Calculated properties

initially bare tetragonal SrTiO3(001), SrO-ended, after replacing 7.4 O per nm² by S, reaction O(surface) + 1/2 S2(g) → S(surface) + 1/2 O2(g), simulation cell with a 1.21 nm² cross-section parallel to the surface
functional: RPBE//r2SCAN+rVV10
remark: not checked against measurements; a rebuilt layer, which a real surface needn't reach
avg. reaction energy, zero to current coverage: 1.46 eV

α-cristobalite SiO2(101) with 4.9 single Si-OH groups per nm², reaction O-AlEt2* + O3 → O-AlEt(CH2CH2-OOOH)* (oxidant's insertion; following O-H* + AlEt3 → O-AlEt2* + C2H6; the grafted Al is bonded to one O and one OH of the surface), cell cross-section 1.63 nm² parallel to the surface
functional: r2SCAN+rVV10
remark: not checked against measurements; a structure isn't fully relaxed; an electron probably moves on adsorption; its electronic state is in doubt; the surface has already gained unpaired spins
E_ads of the unreacted molecule (negative = bound): -1.71 eV

lattice diffusion of Re in Ir
functional: r2SCAN meta-GGA
remark: this method missed its lab check
ΔE_sub of Re relative to the most stable Re state there: 0.00 eV

gaseous B(PH3), name: (phosphine)boron
functional: binary-encounter-Bethe (BEB) theory on G0W0 levels//ωB97X-D3(BJ)
remark: not checked against measurements; a ground state's spin is unsure
electron energy at the ionization cross section maximum: 56 eV

a-HfO2 functionalized with OH at 6.7 groups/nm², surface Hf atom (bonded to 6 O, and to N of the adsorbate; 3.0 Å below the adsorbate-free surface's top heavy atom) beside intact adsorbed Al(NMe2)3, areal coverage of 0.84 per square nanometer
functional: r2SCAN ΔSCF on r2SCAN+rVV10 geometries
remark: its lab check passed, but had no case like this; one small patch, and a learned potential made the glass; at best metastable, as a reacted form is lower; less sure for a transition metal in a compound
Hf 4f7/2 BE shift from the substrate signal: 0.37 eV
initial-state Hf 4f7/2 chemical shift referenced to the substrate signal: 0.32 eV
final-state term of ΔE_B(Hf 4f7/2) relative to the substrate peak: 0.05 eV

corundum (Al2O3), Ga_Al–Cu_i, charge +2, spin 1/2, about C1 symmetry, nucleus: Ga with 6 O at 1.86 to 2.17 Å, part of the defect, 3.76 Å from the atom with the most spin
functional: DD-PBE0 on HSE06 geometries
remark: the isotropic part lacks core polarization
A_iso(⁶⁹Ga): 4.75 MHz
b(⁶⁹Ga) (axial hf term, A∥ = a + 2b): 1.18 MHz

rutile TiO2 supercell (16 formula units) with 1 Pb and 2 Ta substituting for Ti atoms, lowest-energy configuration in the search, zero-stress geometry, symmetry P1, a ≤ b along the parent rutile axes
functional: DFT (PBEsol)
remark: not checked against measurements; the rutile cell can't hold a distortion that may lower it; the cell is polar, so this may be a frozen ferroelectric's response; undoped rutile TiO2 comes out much too soft; includes local shifts around the defects
ionic polarisation (point-charge model, formal valences): 7.0 μC/cm²

extra O atom at an interstitial site near the amorphous Al2O3/amorphous InGa3Zn2O8 interface, 5.8 Å into the amorphous InGa3Zn2O8 from interface 1, bonded to 1 O at charge +2, bonded to 1 Ga + 2 In + 1 Zn at charge -2, Fermi level at the VBM of amorphous InGa3Zn2O8, against O2 molecules
functional: HSE06 hybrid DFT
remark: one site in one model; the defect moves or rebonds away from this site; not checked against measurements
ΔH_f (q = 0): 0.91 eV

ZnF2(110), reaction Zn(CH3CN)* + 2 F* → Zn vacancy + ZnF2(CH3CN)(g) at a top Zn atom (originally bonded to 5 F), simulation cell with a 1.65 nm² cross-section parallel to the surface
functional: RPBE//r2SCAN+rVV10
remark: not checked against measurements
energy cost of releasing the etch product from the surface into the gas phase: 1.95 eV

SiOₓ (amorphous, x = 1.75, cell formula Si40O70), one triplet O2 molecule, most stable site in a single supercell, center 3.24 Å from the nearest unperturbed host atom, shortest guest–host distance d(O–O) = 3.17 Å
functional: PBE0-D3(BJ) on r2SCAN+rVV10 geometries
remark: not checked against measurements; the glass is a bond-switching model; the search can miss sites where the gas takes an electron or reacts
solution energy (relative to the free gas, negative if bound): -0.25 eV

monoclinic Ga2O3, Nb_Ga center, Ga site with O coordination number 6 and average bond distance 2.00 Å, supercell moment 0 μB for charge +2, 1 μB for charge +1
functional: HSE06 hybrid DFT
remark: the host also self-traps holes; such energies were too low in their lab check
vertical photoluminescence energy for hole capture at charge +1: 2.00 eV
E_abs for hole photoemission to the valence band from q = +2 (vertical): 4.15 eV

NH-decorated O vacancy near the interface of amorphous HfO2 on a WS2 monolayer, 1.1 Å from interface 1 on the amorphous HfO2 side
functional: HISS
remark: one site in one model; not checked against measurements
dissociation energy into the defect plus a free NH radical (positive if bound), charge +1 conserved: 4.23 eV

gallium zinc oxide (amorphous, 1 Ga per 5 Zn), Zn atom (with a share of the trapped electrons; neighbours O at 1.99, 2.02 and 2.31 Å; nearest metal Zn at 2.42 Å; 3.27 Å from the defect) at interstitial H (charge -1; as a hydroxyl; nearest metals Zn at 2.5 Å, Zn at 2.5 Å, Zn at 3.3 Å, Zn at 3.4 Å and Zn at 3.6 Å)
functional: LAK ΔSCF on r2SCAN geometries
remark: not checked against measurements; a learned potential made the glass; it may ionize in a larger cell; metals trap two of the electrons, and in HSE06 such forms are almost never as stable as charge +1; without the cell's charged background, about 0.2 eV higher per unit of positive charge
XPS chemical shift ΔE_b of the Zn 2p level relative to its mean in the defect-free film: -0.23 eV

NZr (space group Fm-3m), freestanding 2.29 nm (100) film, thickness of 10 atomic planes
functional: PBEsol on rescaled r2SCAN geometries
remark: this method missed its lab check on elements' work functions
work function: 2.35 eV

amorphous InGaZnO_x (In/Ga/Zn molar ratio 2/1/3), O atom (bonded to 1 In, 1 Ga and 2 Zn; 2.99 Å from the defect) at an O vacancy (charge 0; the missing O was bonded to 1 In and 3 Zn; nearest metals In at 1.4 Å, Zn at 1.9 Å, Zn at 2.0 Å, Zn at 2.2 Å and Zn at 3.2 Å)
functional: r2SCAN meta-GGA
remark: such values missed their lab check; a learned potential made the glass
¹⁷O quadrupole coupling constant (C_Q): -1.88 MHz
η (EFG): 0.74

Ge-N bond-breaking reaction in wet etching of an oxidized germanium nitride surface (modeled as the cluster GeF3-NHGe(OH)3) by aqueous HCl, 1 M pre-complexed etchant, +3 explicit H2O, associative route
functional: ωB97M-V/SMD//B3LYP-D4
remark: this method missed its lab check
electronic energy change on forming the reactant complex from the isolated reactants: -52.2 kJ mol⁻¹
electronic energy ΔE of the first TS (formation of the germanium-chlorine bond) with the isolated reactants as zero: -49.7 kJ mol⁻¹
E_el(INT1, adduct) − E_el(separated reactants): -92.6 kJ mol⁻¹
electronic energy of the second saddle point (H transfer) relative to the separated-reactant asymptote: -80.2 kJ mol⁻¹
ΔE_el(separated reactants → adduct IM2): -100.8 kJ mol⁻¹
TS3 electronic energy referenced to the free reactants (Ge-O bond-forming step): -89.2 kJ mol⁻¹

CHCHCHCHC adsorbed on Al/Cu-terminated θ-CuAl2(101)
functional: RPBE//rev-vdW-DF2
remark: the same calculation in rev-vdW-DF2 missed its lab check
formation energy w.r.t. CH4(g) + H2(g): 8.01 eV

a bilayer of GaSe-type GaInS2 (S-In-Ga-S from the bottom) on SnSe2 in AbC AccA stacking, sites lettered from the bottom, anions in capitals, strained to a common lattice
functional: rev-vdW-DF2 with spin-orbit coupling
remark: not checked against measurements
valence band maximum at the Γ point with respect to the top-surface vacuum level: -5.673 eV
VBM weight on layer 1 from the bottom: 100 %
VBM weight on layer 2 from the bottom: 0.00 %
vacuum-aligned CBM at M (top-side vacuum reference): -5.107 eV
share of the CBM partial charge density in layer 1 from the bottom: 96 %
share of the CBM partial charge density in layer 2 from the bottom: 4 %

amorphous Al2O3 on amorphous InGaZn4O7, O atom (bonded to 3 Al at 1.85 to 1.94 Å; 5.0 Å from the defect's centre; 0.6 Å into the amorphous Al2O3 from the interface) at an O vacancy (charge +2; 1.0 Å into the amorphous InGaZn4O7 from the interface) in a stack
functional: PBEsol ΔSCF on HSE06 geometries
remark: atoms' shifts narrowly missed their lab check; one small model of the interface; includes a wider rearrangement of the stack
O 1s core-level shift relative to the same atom in the defect-free structure: 0.98 eV
O 1s ΔBE, initial-state part (with defect minus without, same atom): 1.11 eV
final-state relaxation contribution to the O 1s BE shift vs. the same atom with no defect: -0.13 eV

Zn+Ge co-substituted AlN in the zinc blende structure (cation site fractions: Zn 16.7%, Ge 16.7%), 0 GPa, Al32Zn8Ge8N48 quasirandom supercell, single configuration
functional: DFT (PBEsol)
remark: not checked against measurements
cell length a: 4.417 angstrom

NH-terminated TiN(111) (1 ML of NH on the sites of the next N layer), F atom (bonded to Ti of the surface; accepting an H bond from N; one of 2 alike) of reacted SF6 (split into F4S (with no bond to the surface) and 2 × F (on Ti)), areal coverage of 1.08 per square nanometer
functional: r2SCAN+rVV10
remark: an idealized termination; other products may be lower
d(F–Ti_surf): 1.94 angstrom
accepted H-bond length (H···acceptor, N donor): 2.14 angstrom
height relative to the topmost heavy atom of the surface before adsorption: 2.2 angstrom

Mg substitution for W at the (114)[1-10] symmetric tilt GB in C11b-type WSi2, A = 0.82 nm² per solute
functional: DFT (PBEsol)
remark: not checked against measurements
Rice-Wang embrittlement energy per solute atom, signed negative for embrittlers and positive for cohesion enhancers, solute at its lowest-energy site on either fracture surface: -1.96 eV

HfN (space group Fm-3m), Ga migration by the vacancy mechanism, on N's site, paired with a vacancy of N
functional: r2SCAN meta-GGA
remark: not checked against measurements
E_b(solute–vacancy), with E_b > 0 for attraction: 0.22 eV

F_O in amorphous In-Zn oxide (In:Zn = 1:2), at an O site with original Zn–O bonds of 2.02 and 2.04 Å and In–O bonds of 2.09 and 2.16 Å
functional: HISS
remark: a learned potential made the glass; not checked against measurements; one site in one model
Fermi level, counted upwards from the conduction band minimum, at which the ion takes two electrons and parts into a neutral O vacancy and a distant ion (charge +1): 0.45 eV